## Ni3CuAl4 [P4/mmm], +3% uniaxial strain along [001]
PBEsol results
mean transverse strain: -1.084 %

## Ga2CS [R3m], +1% uniaxial strain along [0001]
PBEsol results
mean transverse strain: -0.130 %

## Nb2CoCuSn2 [P3m1], +4.5% uniaxial strain along [1-100]
PBEsol results
mean transverse strain: -2.693 %

## Ti2MoCN2 [P-3m1], +1.6% uniaxial strain along [1-100]
r²SCAN results
mean transverse strain: -0.404 %

## tetragonal PbTiO3 [P4mm], +1% uniaxial strain along [001]
PBEsol results
mean transverse strain: -0.210 %

## Pb3ZrTi2O9 [P4mm], +3% uniaxial strain along [110]
PBE results
mean transverse strain: -2.554 %

## ordered W0.5Mo0.5SSe [P3m1], -1% uniaxial strain along [11-20]
PBE+D3(BJ) results
mean transverse strain: 0.168 %

## ordered Cd0.5Hg0.25Zn0.25S [P3m1], -2% uniaxial strain along [11-20]
PBEsol results
mean transverse strain: 0.680 %